DFT-PBEsol run on hexagonal AuLiTe (space group P6_3/mmc) finished: formation energy = -0.40 eV atom⁻¹
DFT-PBE run on monoclinic NiMoSi2 (space group P2_1) (remark: doubtful: it includes the strain energy of another functional's geometry) finished: formation energy = -0.36 eV atom⁻¹
DFT-PBE run on Lu2CoAl3 (space group P63/mmc) finished: formation energy = -0.50 eV atom⁻¹
DFT-PBE run on PbSrTi2O6 (space group Fm-3m) (remark: doubtful: it includes the strain energy of another functional's geometry) finished: formation energy = -2.68 eV atom⁻¹
DFT (LDA) run on trigonal ReWSTe3 (space group P3m1) (remark: doubtful: it includes the strain energy of another functional's geometry) finished: formation energy = -0.08 eV atom⁻¹
rev-vdW-DF2 run on orthorhombic Pb3SeO6 (space group Cmcm) finished: formation energy = -1.10 eV atom⁻¹
SevenNet-l3i5 (machine-learned potential) run on Ce2HfO6 (space group P-3m1) finished: formation energy = -3.43 eV atom⁻¹
DFT-r2SCAN run on tetragonal PtCoRuSi6 (space group I4mm) (remark: doubtful: it includes the strain energy of another functional's geometry) finished: formation energy = -0.38 eV atom⁻¹
PET-MAD-S 1.6 (machine-learned potential) run on rhombohedral Al3Ga4P7 (space group R3m) finished: formation energy = -0.61 eV atom⁻¹
DFT-PBE run on orthorhombic SnAgNiSb (space group Pmn2_1) finished: formation energy = 0.01 eV atom⁻¹
MACE-MPA-0 (machine-learned potential) run on Fe5Mn3Pt2 (space group R-3m) finished: formation energy = 0.03 eV atom⁻¹
RPBE run on trigonal ReAl2 (space group P-3m1) finished: formation energy = -0.13 eV atom⁻¹
DFT-PBE run on MgLiP (space group Pnma) finished: formation energy = -0.71 eV atom⁻¹
TPSS run on hexagonal NbTaN2 (space group P-6) (remark: doubtful: it includes the strain energy of another functional's geometry) finished: formation energy = -1.13 eV atom⁻¹
PBE+D3(BJ) run on trigonal Pt2S3Se (space group P3m1) finished: formation energy = -0.44 eV atom⁻¹
DFT-r2SCAN run on orthorhombic WNbTaC3 (space group Imm2) (remark: doubtful: it includes the strain energy of another functional's geometry) finished: formation energy = -0.41 eV atom⁻¹